Calculated properties

## SnReS4 (Pmma)
PBEsol results
computed E<sub>gap</sub>: 0.00 eV

## Sn<sub>4</sub>S<sub>4</sub>Se<sub>3</sub>Te (P3m1)
r2SCAN+rVV10 results
computed E<sub>gap</sub>: 0.00 eV

## wurtzite-derived zinc silicon nitride
HSE06@PBE results
computed E<sub>gap</sub>: 4.88 eV

## GaHg<sub>2</sub>RbTe<sub>4</sub> (I222)
vdW-DF-cx results
computed E<sub>gap</sub>: 1.25 eV